Simulation summary

When Ni₁₀O₁₆Si₃ (R-3m, no. 166) (compare: mixture) is calculated with BEEF-vdW, the DFT formation energy E_form (BEEF-vdW) is -1.311 eV per atom, the σ(ΔEf) over the BEEF-vdW ensemble is 0.220 eV per atom, the ensemble spread of the energy of decomposition into competing phases is 15 meV atom⁻¹ and the share of ensemble functionals that energetically favor it over the mixture of competing phases is 6 %.